[DFT (r2SCAN)] La2PdPtSi2 (space group Pc): mean distance from Pd to its 3 nearest neighbours = 2.475 Å, mean distance from Pt to its 3 nearest neighbours = 2.435 Å